First-principles data

crystal  case  theory  remark  result
an O vacancy holding two H in amorphous In2O3  mean over sites  DFT-r2SCAN  a learned potential made the glass; not checked against measurements  reaction energy per H of filling the vacancy from H2 gas (negative if favourable) (charge 0 when empty and 0 when filled, Fermi level at the conduction band minimum) 0.45 eV; reaction energy per H of filling the vacancy from H2 gas (negative if favourable) (charge +2 when empty and 0 when filled, Fermi level at the conduction band minimum) 1.12 eV
O vacancy filled by one H in amorphous Ga2O3  mean value over the sites  DFT-r2SCAN  a learned potential made the glass; not checked against measurements  reaction energy per H of filling the vacancy from H2 gas (negative if favourable) (charge 0 when empty and +1 when filled, Fermi level at the conduction band minimum) -0.06 eV; reaction energy per H of filling the vacancy from H2 gas (negative if favourable) (charge +2 when empty and +1 when filled, Fermi level at the conduction band minimum) -1.06 eV
O vacancy that has trapped two H in amorphous In–Ga–Zn oxide of composition In:Ga:Zn = 3:1:1  mean value over the sites  DFT-r2SCAN  a learned potential made the glass; not checked against measurements  reaction energy per H of filling the vacancy from H2 gas (negative if favourable) (charge 0 when empty and 0 when filled, Fermi level at the conduction band minimum) 0.20 eV; reaction energy per H of filling the vacancy from H2 gas (negative if favourable) (charge +2 when empty and 0 when filled, Fermi level at the conduction band minimum) 0.53 eV